Computed values

We ran MACE-MPA-0 (machine-learned potential) on MgRhCuIn [Pmmm, orthorhombic] and found that its V/N is 16.1 Å³/atom.

We ran rSCAN on Rh2Ge [P-62m, hexagonal] (keeping the Pd2Ge lattice) and found that its DOS within ~0.2 eV of E_F is 1.111 states/eV per atom.

When BaSr3Sb2O [I4mm, tetragonal] is calculated with PBEsol, the conduction-band effective mass is 0.17 m_0.

We ran LDA on strontium hafnate [R-3, rhombohedral] (+1% isotropic strain within the (0001) plane) and found that its theoretical VBM–CBM gap is 4.42 eV. Experiment gives unstrained SrHfO3 (cubic perovskite, Pm-3m) a band gap of 6.1 eV.

When ScHfZr3 [Cm, monoclinic] is calculated with PBEsol (remark: without LO-TO splitting), the highest Γ-point phonon frequency is 201 cm⁻¹.

We ran HSE06 on Sc2TeS [R3m, rhombohedral] (+1% isotropic strain within the (11-20) plane) and found that its V/N is 21.1 Å³/atom.

When NaAlSi [P6_3/mmc, hexagonal] is calculated with HSE06, the theoretical VBM–CBM gap is 0.80 eV. Experiment gives NaAlSi (P4/nmm) a band gap of 0 eV (a metal, no gap).

We ran PET-OMat-S (machine-learned potential) on PbSn2S3 [Immm, orthorhombic] and found that its V/N is 25.7 Å³/atom.